BaHg intermetallic in Pm3̄m / PBEsol with the coupling to phonons, with spin-orbit coupling / linear specific heat coefficient including spin-orbit effects 4.33 mJ/(mol K²)